According to GGA-PBEsol, rock-salt InAs (at 1 GPa) has a D(E) averaged from about 0.2 eV below to about 0.2 eV above E_F of 0.559 states/eV per atom and a mean Fermi velocity ⟨v_F⟩ of 8.544 10⁵ m/s.

At the GGA-PBEsol level, Hf2Sn [I4/mmm] (+3% biaxial strain in the (001) plane, other dimensions held) (remark: doubtful: the average over energy may be far from the value at the Fermi level itself, and can even change the other way) shows a D(E) averaged from about 0.2 eV below to about 0.2 eV above E_F of 0.536 states/eV per atom.

According to GGA-PBEsol, Co2VTa [P21/m] (at 12 GPa) has a D(E) averaged from about 0.2 eV below to about 0.2 eV above E_F of 0.851 states/eV per atom.

According to v2-sregTM, RhFe3 [Fm-3m] has a D(E) averaged from about 0.2 eV below to about 0.2 eV above E_F of 0.477 states/eV per atom, a mean Fermi velocity ⟨v_F⟩ of 3.454 10⁵ m/s, a near-E_F spin polarization of -15.58 % and a largest single-site spin moment (m_max) of 2.868 μB.

At the LDA level, CdAu3 [I4/mmm] (+2% uniaxial strain along [110], other dimensions held) shows a D(E) averaged from about 0.2 eV below to about 0.2 eV above E_F of 0.300 states/eV per atom, a mean Fermi velocity ⟨v_F⟩ of 12.79 10⁵ m/s, a ΔE vs. the undeformed cell of 4.291 meV/atom and an axial stress under uniaxial loading (tensile positive) of 3.970 GPa.

According to BLYP, GaAu3Mg4 [R-3m] has a D(E) averaged from about 0.2 eV below to about 0.2 eV above E_F of 0.301 states/eV per atom.

At the r²SCAN level, phi-In2Ag (+1.5% uniaxial strain along [001]) shows a D(E) averaged from about 0.2 eV below to about 0.2 eV above E_F of 0.374 states/eV per atom.

At the optB86b-vdW level, Ni5Zn [Cmmm] (+3% uniaxial strain along [100]) shows a D(E) averaged from about 0.2 eV below to about 0.2 eV above E_F of 1.248 states/eV per atom, a near-E_F spin polarization of -58.95 % and a largest single-site spin moment (m_max) of 0.419 μB.

According to r²SCAN, Bi3Hg4K [P4/mmm] has a D(E) averaged from about 0.2 eV below to about 0.2 eV above E_F of 0.374 states/eV per atom.

According to WC, Ni2CoMoSi5 [Imm2] has a D(E) averaged from about 0.2 eV below to about 0.2 eV above E_F of 0.550 states/eV per atom.

According to optB88-vdW, Ti2HfTe6 [P-31m] (+2.4% biaxial strain in the (0001) plane) (remark: doubtful: the average over energy may be far from the value at the Fermi level itself, and can even change the other way) has a D(E) averaged from about 0.2 eV below to about 0.2 eV above E_F of 0.504 states/eV per atom.

At the r2SCAN-L level, Co7Ti3 [C2/m] shows a D(E) averaged from about 0.2 eV below to about 0.2 eV above E_F of 0.997 states/eV per atom.